DFT results

According to r2SCAN+rVV10, a shorted capacitor of tetragonal (P42/nmc) Hf0.5Zr0.5O2 (100) between RuAl(110) electrodes (8 cation planes thick, ordered alloy, clamped to the polar phase's lattice, pseudocubic indices, fourfold axis in the plane along the polar phase's long axis, CsCl-type RuAl strained to fit the film, abrupt single-domain model, at the narrower of its two interfaces) (remark: not checked against measurements) has an areal density of contacts from the film's Zr to the electrode's Al of 6.3 per nm², a shortest length of contacts from the film's Zr to the electrode's Al of 2.94 Å, a mean length of contacts from the film's Zr to the electrode's Al of 3.09 Å, an areal density of contacts from the film's Hf to the electrode's Al of 6.3 per nm², a shortest length of contacts from the film's Hf to the electrode's Al of 3.02 Å and a mean length of contacts from the film's Hf to the electrode's Al of 3.23 Å.